Q: What does HSE06 give for W on Hf's site next to interstitial H in HfZrO4 (Pc) (polar orthorhombic phase, Hf and Zr in alternate (001) planes, charge -2, spin 1/2, about C1 symmetry, nucleus: O with 2 Zr at 2.11 to 2.26 Å, 1 Hf at 2.27 Å and 1 W at 2.29 Å, 2.29 Å from the atom with the most spin)?
A: The principal component of A(¹⁷O) with the smallest absolute value is -5.08 MHz, the principal component of A(¹⁷O) with the second-largest magnitude is -5.80 MHz, the ¹⁷O principal hyperfine coupling constant (largest in magnitude) is -13.0 MHz and the A$_{iso}$^core(¹⁷O) is 1.02 MHz.

Task: estimate the HSE06 result for the C–Y complex (C$_\text{O}$–Y$_\text{Al}$) in sapphire (Al$_{2}$O$_{3}$) (charge +3, spin 1/2, about C1 symmetry, nucleus: O with 4 Al at 1.84 to 1.96 Å, 2.52 Å from the atom with the most spin).
Answer: principal component of A(¹⁷O) with the smallest absolute value -8.82 MHz, principal component of A(¹⁷O) with the second-largest magnitude -9.01 MHz, ¹⁷O principal hyperfine coupling constant (largest in magnitude) -27.3 MHz and A$_{iso}$^core(¹⁷O) 4.58 MHz

Q: What does HSE06 give for an Ir substitutional on Ti in rutile TiO$_{2}$ (charge +3, spin 1, about D2h symmetry, nucleus: O with 1 Ir at 1.89 Å and 2 Ti at 2.10 Å, 1.89 Å from the atom with the most spin, mean of 2 alike) (remark: the ground state is unsure)?
A: The principal component of A(¹⁷O) with the smallest absolute value is -2.70 MHz, the principal component of A(¹⁷O) with the second-largest magnitude is -12.3 MHz, the ¹⁷O principal hyperfine coupling constant (largest in magnitude) is 41.0 MHz and the A$_{iso}$^core(¹⁷O) is -10.6 MHz.

Q: What does HSE06 give for the N–N complex (N$_\text{O}$–N$_\text{O}$) in polar orthorhombic HfO$_{2}$ (No. 29) (charge +3, spin 1/2, on the O site with 3 Hf at a mean 2.10 Å and the O site with 4 Hf at a mean 2.18 Å, about C1 symmetry, nucleus: O with 3 Hf at 1.96 to 2.12 Å, 3.06 Å from the atom with the most spin) (remark: the electron may be partly the host's own)?
A: The principal component of A(¹⁷O) with the smallest absolute value is 1.57 MHz, the principal component of A(¹⁷O) with the second-largest magnitude is 2.05 MHz, the ¹⁷O principal hyperfine coupling constant (largest in magnitude) is -9.61 MHz and the A$_{iso}$^core(¹⁷O) is 3.15 MHz.

Q: What does HSE06 give for the F–vacancy complex (F$_\text{O}$–V$_\text{Ge}$) in alpha-quartz GeO$_{2}$ (No. 152) (charge 0, spin 1/2, about C1 symmetry, nucleus: O with 1 O at 1.45 Å and 1 Ge at 1.81 Å, part of the defect, 2.86 Å from the atom with the most spin)?
A: The principal component of A(¹⁷O) with the smallest absolute value is -3.96 MHz, the principal component of A(¹⁷O) with the second-largest magnitude is -4.01 MHz, the ¹⁷O principal hyperfine coupling constant (largest in magnitude) is -12.1 MHz and the A$_{iso}$^core(¹⁷O) is 1.97 MHz.

Q: What does HSE06 give for an Y substitutional on Zr in monoclinic ZrO$_{2}$ (No. 14) (charge +1, spin 1, about C1 symmetry, nucleus: O with 3 Zr at 2.09 to 2.40 Å and 1 O at 2.26 Å, 2.68 Å from the atom with the most spin) (remark: a lower, rearranged state exists)?
A: The principal component of A(¹⁷O) with the smallest absolute value is -5.08 MHz, the principal component of A(¹⁷O) with the second-largest magnitude is 10.7 MHz, the ¹⁷O principal hyperfine coupling constant (largest in magnitude) is -107 MHz and the A$_{iso}$^core(¹⁷O) is 37.8 MHz.

Task: estimate the HSE06 result for a Mo substitutional on Sn in rutile SnO$_{2}$ (No. 136) (charge 0, spin 1, about C2h symmetry, nucleus: O with 2 Sn at 2.05 to 2.06 Å and 1 Mo at 2.06 Å, 2.06 Å from the atom with the most spin, mean of 2 alike).
Answer: principal component of A(¹⁷O) with the smallest absolute value 2.07 MHz, principal component of A(¹⁷O) with the second-largest magnitude -3.78 MHz, ¹⁷O principal hyperfine coupling constant (largest in magnitude) 5.18 MHz and A$_{iso}$^core(¹⁷O) 1.75 MHz

Q: What does HSE06 give for the Zr–vacancy complex (Zr$_\text{La}$–V$_\text{O}$) in hexagonal La$_{2}$O$_{3}$ (No. 164) (charge -2, spin 3/2, on the O site with 4 La at a mean 2.39 Å, about C3v symmetry, nucleus: O with 4 La at 2.35 to 2.43 Å, 2.39 Å from the atom with the most spin, mean of 6 alike)?
A: The principal component of A(¹⁷O) with the smallest absolute value is -0.24 MHz, the principal component of A(¹⁷O) with the second-largest magnitude is 0.53 MHz, the ¹⁷O principal hyperfine coupling constant (largest in magnitude) is -1.77 MHz and the A$_{iso}$^core(¹⁷O) is 0.57 MHz.

Q: What does HSE06 give for the La–vacancy complex (La$_\text{Hf}$–V$_\text{O}$) in HfSiO$_{4}$ (No. 141) (charge -2, spin 1/2, about Cs symmetry, nucleus: O with 1 Si at 1.72 Å and 2 Hf at 2.07 to 2.19 Å, 4.34 Å from the atom with the most spin, mean of 2 alike)?
A: The principal component of A(¹⁷O) with the smallest absolute value is -20.5 MHz, the principal component of A(¹⁷O) with the second-largest magnitude is -21.0 MHz, the ¹⁷O principal hyperfine coupling constant (largest in magnitude) is -28.0 MHz and the A$_{iso}$^core(¹⁷O) is 1.25 MHz.

Q: What does HSE06 give for the F–Ti complex (F$_\text{O}$–Ti$_\text{Mg}$) in MgO (No. 225) (charge 0, spin 3/2, about Cs symmetry, nucleus: O with 6 Mg at 2.09 to 2.11 Å, 3.58 Å from the atom with the most spin)?
A: The principal component of A(¹⁷O) with the smallest absolute value is -15.8 MHz, the principal component of A(¹⁷O) with the second-largest magnitude is -15.8 MHz, the ¹⁷O principal hyperfine coupling constant (largest in magnitude) is -19.5 MHz and the A$_{iso}$^core(¹⁷O) is 0.54 MHz.

Task: estimate the HSE06 result for the Hf–N complex (Hf$_\text{Si}$–N$_\text{O}$) in α-quartz SiO$_{2}$ (No. 154) (charge +1, spin 1, about C1 symmetry, nucleus: O with 1 Si at 1.61 Å and 1 Hf at 1.91 Å, 2.78 Å from the atom with the most spin).
Answer: principal component of A(¹⁷O) with the smallest absolute value -2.79 MHz, principal component of A(¹⁷O) with the second-largest magnitude -3.11 MHz, ¹⁷O principal hyperfine coupling constant (largest in magnitude) -8.53 MHz and A$_{iso}$^core(¹⁷O) 1.49 MHz

Task: estimate the HSE06 result for Fe on Ga's site next to Zr on Ga's site in beta-Ga2O3 (C2/m) (charge +1, spin 5/2, on the Ga site with 6 O at a mean 2.00 Å and the Ga site with 6 O at a mean 2.00 Å, about C1 symmetry, nucleus: O with 2 Ga at 1.84 to 1.95 Å and 1 Fe at 1.92 Å, 1.92 Å from the atom with the most spin).
Answer: principal component of A(¹⁷O) with the smallest absolute value -9.60 MHz, principal component of A(¹⁷O) with the second-largest magnitude -13.1 MHz, ¹⁷O principal hyperfine coupling constant (largest in magnitude) -19.3 MHz and A$_{iso}$^core(¹⁷O) 4.20 MHz